DFT results

ordered CaSn0.5Ge0.5S2 (P2/m) (on the lattice of Ca2SnGeSe4) was studied in B3LYP (remark: without LO-TO splitting), where its ω_max(Γ) equals 229 cm⁻¹.
Within BLYP, BaAgGa3 (I4mm) (+1.6% biaxial strain in the (001) plane) is found to have a volume per atom of 26.3 A^3/atom.